{"compound": "cubic AlIn₃", "space_group": "Pm3̄m", "method": "DFT-r2SCAN", "lowest optical phonon at the zone centre (negative if imaginary) [cm⁻¹]": 43.71}